corundum-type Ga2O3(0001) slab, 11.2 Å thick layer by HSE06@PBE → computed band gap 4.55 eV; vs lab value: bulk Ga2O3 (α, corundum, R-3c): band gap 5.1 eV
InTaPI in P3m1, freestanding sheet, 2L by rev-vdW-DF2 → computed band gap 0.00 eV
InSbSeTe2, sheet by HSE → computed band gap 0.98 eV
Pt3Co2Fe(010) slab in C2/m, 5.7 Å thick layer by GGA-PBE → computed band gap 0.00 eV
Mo2SSe3 in C2/m, sheet, 2 layers by r2SCAN+rVV10 → computed band gap 1.11 eV
PbSe in Cmcm by HSE06@PBE → computed band gap 1.14 eV; vs lab value: PbSe (halite, Fm-3m): band gap 0.27 eV
GaAl2InAs3Sb in Cm by HSE → computed band gap 1.33 eV
CdZn4Se3Te2 in R3m, (11-20) surface, 8.3 Å film by optB88-vdW → computed band gap 1.87 eV
LiLaGa6 in P4/mmm by GGA-PBEsol → computed band gap 0.00 eV
PbGe(110) slab in F-43m, 9.1 Å thick layer by WC → computed band gap 0.00 eV
PbMgSSe in R3m, (11-20) surface, 6.0 Å film by optB88-vdW → computed band gap 0.89 eV
CoFe in Cmmm, (010) surface, 6.0 Å film by GGA-PBE → computed band gap 0.00 eV; vs lab value: bulk CoFe (phase not stated): band gap 0 eV (metallic, no gap)